* MgTi2Cu3 (space group P4/mmm): DFT (PBEsol) calculated bandgap energy 0.00 eV